r²SCAN gives an In atom (neighbours O at 2.02, 2.06, 2.09 and 2.10 Å; nearest metal In at 3.08 Å; 2.66 Å from the defect) at an O vacancy (charge +1; the missing O was bonded to 1 In and 2 Zn; nearest metals Zn at 1.9 Å, Zn at 2.0 Å, In at 2.7 Å, Ga at 3.6 Å and Zn at 3.6 Å) in amorphous phase of InGaZnO4 (270 K/ps quench) (remark: a learned potential made the glass; this form is never the stable one in HSE06) a site-projected s spin magnetisation (PAW sphere) of 0.002 electrons, a p component of the local spin magnetization in the PAW sphere of 0.001 electrons and a d-projected spin population within the atomic PAW sphere of 0.001 electrons.